r²SCAN+rVV10 with HSE06 band edges run on Fm-3m Al(110) on C2/m MgV2O6(001) (remark: this method failed a lab check: a barrier's change between two metals on one substrate) finished: electron barrier = 0.521 eV, hole barrier = 3.46 eV
r²SCAN+rVV10 with HSE06 band edges run on RuO2(100)/MoO3(100) (remark: this method failed a lab check: a barrier's change between two metals on one substrate) finished: electron barrier = 0.285 eV, hole barrier = 2.92 eV
r²SCAN+rVV10 with HSE06 band edges run on Fm-3m Al(111) on P41212 SiO2(101) (remark: this method failed a lab check: a barrier's change between two metals on one substrate) finished: electron barrier = 2.61 eV, hole barrier = 4.94 eV; vs observed: Al on SiO2 (amorphous): Schottky barrier for electrons = 3.2 eV (film, metal Fermi level to SiO2 conduction band edge)
r²SCAN with HSE06 band edges run on WC/Cd2SeTe(001) Schottky contact (remark: this method failed a lab check: a barrier's change between two contacts on one III–V crystal; this method failed a lab check: a barrier's change between two nitrides or other such compounds on Si or Ge) finished: electron barrier = -0.144 eV, hole barrier = 1.24 eV
r²SCAN+rVV10 with HSE06 band edges run on TiW(111) [bcc (111)]/CdF2(111) (remark: this method failed a lab check: a barrier's change between two metals on one substrate) finished: electron barrier = 0.437 eV, hole barrier = 4.79 eV
r²SCAN+rVV10 with HSE06 band edges run on P42/mnm IrO2(100) on P-3m1 CaI2(0001) (remark: this method failed a lab check: a barrier's change between two metals on one substrate) finished: electron barrier = 3.26 eV, hole barrier = 1.02 eV
r²SCAN+rVV10 with HSE06 band edges run on FeNi(001)/SrSnO3(010) (remark: this method failed a lab check: a barrier's change between two metals on one substrate) finished: electron barrier = 0.356 eV, hole barrier = 3.22 eV
r²SCAN+rVV10 with HSE06 band edges run on Pm-3m PrCd(100) on F-43m CdS(100) (remark: this method failed a lab check: a barrier's change between two metals on one substrate; 4f levels left out) finished: electron barrier = 0.00178 eV, hole barrier = 2.11 eV